According to HSE06+D3(BJ), Cd substituting for Bi (site 1 of 2) in Bi2InSb3Te9 [P3m1] (1 in 6) (remark: doubtful: it includes the strain energy of another functional's geometry) has a substitution energy of 0.16 eV.
According to TPSSh, Cd<sub>2</sub>SnO<sub>4</sub> (dicadmium stannate) [Pbam, No. 55] has a theoretical largest E<sub>g</sub> near the Fermi energy of 1.466 eV and a theoretical gap between the highest occupied and lowest unoccupied levels of 1.466 eV.
At the hybrid DFT (HSE06) level, a neutral Au-on-Bi antisite defect (AuBi) in MgAu<sub>5</sub>Bi [P4/mmm, No. 123] (28-atom cell, chemical potentials of the pure elements) (remark: doubtful: it includes the strain energy of another functional's geometry) shows a formation energy E<sub>f</sub> of 0.30 eV.
According to DFT (r2SCAN), the (10-11) facet of Y<sub>4</sub>Rh<sub>2</sub>Au [R-3m, No. 166] (slab thickness = 8.2 Å) has a theoretical band gap of 0.00 eV.
In experiments on Cu3Sn (Pmmn), the formation enthalpy is -32.8 kJ/mol (orthorhombic Cu3Ti type). At the rMS-RPBEl level, ε-Cu<sub>3</sub>Sn [Pmmn, No. 59] (remark: doubtful: it includes the strain energy of another functional's geometry) shows an E<sub>form</sub> of -0.03 eV/atom.
According to TM, Hf<sub>2</sub>NbAl [Cmcm, No. 63] (remark: doubtful: it includes the strain energy of another functional's geometry) has an E<sub>form</sub> of -0.22 eV/atom.
At the hybrid DFT (HSE06) level, the (010) facet of ordered NbW<sub>0.5</sub>Mo<sub>1.5</sub> [Cmmm, No. 65] (slab thickness = 6.7 Å) shows a theoretical band gap of 0.00 eV.
According to r²SCAN+rVV10, the (010) facet of Ca<sub>2</sub>MgPd<sub>2</sub> [Immm, No. 71] (slab thickness = 11.7 Å) has an E<sub>vac</sub> − E<sub>F</sub> of 3.29 eV.
At the DD-r²SCANH level, a neutral Zn-site vacancy (VZn) in AcZn<sub>2</sub>PN<sub>4</sub> [I-42m, No. 121] (cell size N<sub>atoms</sub> = 32) (remark: doubtful: the moment doesn't fit the electron count, so bands are partly filled on this k-mesh) shows a theoretical largest E<sub>g</sub> near the Fermi energy of 2.771 eV, a theoretical gap between the highest occupied and lowest unoccupied levels of 0.000 eV, a total magnetization of the cell of 1.75 μ_B and a highest spin moment of any atom of 0.123 μ_B.
According to PET-MAD-S 1.6 (machine-learned potential), Pd<sub>10</sub>InHgSe<sub>2</sub> [I4/mmm, No. 139] has a polycrystalline transverse sound velocity of 1.878 km s⁻¹ and a Debye temperature from elastic constants of 247.1 K.
At the DFT-LDA level, the (11-20) facet of CoPtNi<sub>3</sub> [R3m, No. 160] (slab thickness = 5.1 Å) shows a density of states N(E) averaged over approximately E<sub>F</sub> ± 0.2 eV of 1.602 states/eV per atom, a spin polarization near the Fermi level of -82.48 % and a highest spin moment of any atom of 1.894 μ_B.
At the GFN1-xTB (tight binding) level, NbW<sub>2</sub>MoS<sub>8</sub> [Imm2, No. 44] shows a density of states N(E) averaged over approximately E<sub>F</sub> ± 0.4 eV of 0.393 states/eV per atom.